Calculated properties

## Ag₄In₅, thin film exposing the (100) face, slab thickness of about 10 Å
TM results
work function φ: 4.1 eV

## Hf₃PtCu₂Zn₃(101̄0) surface (space group P6̄2m), 17.7-Å-thick slab
r2SCAN meta-GGA results
work function φ: 3.9 eV

## NbSiC₂(100) surface (space group Pmn2₁), 9.5-Å-thick slab
r2SCAN+D3(BJ)-ATM results
work function φ: 4.2 eV

## Co₅Pt₂(001) surface (space group C2/m), 17.1-Å-thick slab
DFT (PBEsol) results
work function φ: 4.7 eV

## In₃Ga₂As₃Sb₂(100) surface (space group Imm2), 6.5-Å-thick slab
SOGGA results
remark: doubtful
work function φ: 4.5 eV

## TaPd₂(010) surface (space group Immm), 3.8-Å-thick slab
DFT (PBEsol) results
work function φ: 5.2 eV

## Y₂Ir₃Ga(101̄0) surface (space group P6₃/mmc), 9.5-Å-thick slab
DFT (PBEsol) results
work function φ: 3.5 eV

## ZrTiSe₂Te₂, nanosheet
DFT-LDA results
remark: doubtful
work function φ: 5.1 eV

## Fe6Pt5Ni (space group Immm), (001) surface, 11.2 Å film
r2SCAN meta-GGA results
work function φ: 4.9 eV

## α-molybdenum monoboride(100) surface, 6.2-Å-thick slab
DFT (PBEsol) results
work function φ: 4.4 eV

## BaVAs₂O₈(100) surface (space group C2/m), 12.3-Å-thick slab
HSE12s results
remark: doubtful: this k-mesh is coarse for a metal
work function φ: 6.5 eV

## SrAuGa₂Sn(100) surface (space group Imm2), 4.4-Å-thick slab
r2SCAN meta-GGA results
work function φ: 3.9 eV

## Y₃PtAu₂In₃(101̄0) surface (space group P6̄2m), 19.9-Å-thick slab
DFT (PBEsol) results
work function φ: 3.6 eV

## Co₅Ag₃(100) surface (space group Imm2), 6.6-Å-thick slab
r2SCAN meta-GGA results
work function φ: 4.2 eV

## Ca₂RhGeSn(010) surface (space group C2/m), 6.6-Å-thick slab
DFT (PBEsol) results
work function φ: 3.6 eV

## HfTa2C2 (space group Immm), (010) surface, 8.6 Å film
DFT-LDA results
work function φ: 4.1 eV

## CaAuInGa(100) surface (space group C2/m), 10.4-Å-thick slab
HSE06 hybrid DFT results
work function φ: 3.2 eV

## La₂PtCuGe₄(010) surface (space group Amm2), 10.9-Å-thick slab
r2SCAN meta-GGA results
work function φ: 3.8 eV

## BaAsF (space group Cmcm), (110) surface, 8.5 Å film
HSE06 hybrid DFT results
remark: doubtful
work function φ: 2.0 eV

## Hf₃NbCN₂(010) surface (space group Imm2), 4.5-Å-thick slab
r2SCAN meta-GGA results
work function φ: 2.9 eV

## YAuSi (space group P63mc), (11-20) surface, 6.4 Å film
HISS+SOC results
work function φ: 4.3 eV

## Mg₆In₂Ga(101̄0) surface (space group P6̄2m), 20.8-Å-thick slab
r2SCAN+SOC results
work function φ: 4.0 eV

## V₉Ir(100) surface (space group C2/m), 12.0-Å-thick slab
HSE06 hybrid DFT results
work function φ: 3.8 eV

## YInSn(112̄0) surface (space group P3m1), 11.4-Å-thick slab
TASK results
work function φ: 3.7 eV

## Pd₅Se(010) surface (space group C2/m), 10.8-Å-thick slab
DFT (PBEsol) results
work function φ: 5.1 eV

## Cr2SbTe6 (space group P-31m), (11-20) surface, 7.0 Å film
HSE06 hybrid DFT results
remark: not the ground state; doubtful
work function φ: 5.3 eV

## CaZnPb, thin film exposing the (101̄0) face, slab thickness of about 12 Å
DFT (PBEsol) results
work function φ: 4.1 eV

## Ti₄WRu₃(110) surface (space group P4/mmm), 4.3-Å-thick slab
DFT (PBEsol) results
work function φ: 4.2 eV

## Sc₂AlN₃(100) surface (space group P2₁/m), 16.0-Å-thick slab
DFT (PBEsol) results
work function φ: 3.5 eV

## HfSe(100) surface (space group I4₁md), 8.8-Å-thick slab
r2SCAN meta-GGA results
work function φ: 4.2 eV

## NaAlSi(100) surface (space group P4/nmm), 10.3-Å-thick slab
r2SCAN meta-GGA results
remark: doubtful
work function φ: 3.6 eV

## SrAuAg(110) surface (space group Pnma), 7.9-Å-thick slab
HSE06 hybrid DFT results
work function φ: 3.2 eV